DFT results

We ran PBEsol+D3(BJ) on Mg5S2Te3 in I-4m2 and found that its electron effective mass is 0.20 electron masses.
When intermetallic LiZrIrSn in F-43m, no. 216 is calculated with DFT-LDA, the electron effective mass is 0.53 electron masses.
When LaY₂F₃At₆ in Cm, no. 8 is calculated with HSE06+D3(BJ) (remark: doubtful), the electron effective mass is 0.46 electron masses.
We ran TASK on ordered Sn₀.₅Si₀.₅O₂ in P6₃, no. 173 and found that its electron effective mass is 0.70 electron masses.
When Cs₂KNaOI₂ in Immm, no. 71 is calculated with HLE16, the electron effective mass is 0.50 electron masses.
When K2SF4Cl2 in I4/m is calculated with GGA-PBEsol (remark: doubtful), the electron effective mass is 1.33 electron masses.
When Zn₃CdSSe₂Te in Cm, no. 8 is calculated with r²SCAN, the electron effective mass is 0.13 electron masses.
When MgZnSe2 in Pmn21 is calculated with GGA-PBEsol, the electron effective mass is 0.12 electron masses.
When MgBePH in P3m1, no. 156 is calculated with TASK, the electron effective mass is 0.36 electron masses.
We ran GGA-PBEsol on YTeCl in P4/nmm, no. 129 and found that its electron effective mass is 0.38 electron masses.
When Sr₃CaS₂O₂ in Cmmm, no. 65 is calculated with MS-PBEl, the electron effective mass is 0.44 electron masses.
When Pb₂SeBr₂ in R-3m, no. 166 is calculated with SCAN+rVV10, the electron effective mass is 0.28 electron masses.
When the magnesium mercury zinc telluride MgHg₂ZnTe₄ in R3m, no. 160 is calculated with HSE, the electron effective mass is 0.06 electron masses.
We ran HISS on Mg5SSeTe3 in R3m and found that its electron effective mass is 0.24 electron masses.
When SnHfSi₂O₈ in Cmm2, no. 35 is calculated with GGA-PBEsol, the electron effective mass is 0.36 electron masses.
When Al3TaO7 in C2221 is calculated with HSE, the electron effective mass is 0.87 electron masses.